[r²SCAN+rVV10] rhombohedral Bi2Se3 (R-3m), interstitial N: N–Se nearest-neighbour bond length for charge +2 = 1.75 angstrom